First-principles data

Calculations on monoclinic ordered Ag₂Si₀.₅Ge₀.₅Te₃ [Cm, no. 8] with GGA-PBEsol yield an Ag₂GeTe₃–Ag₂SiTe₃ mixing energy (Imm2 endmembers as reference) of -1.332 meV atom⁻¹.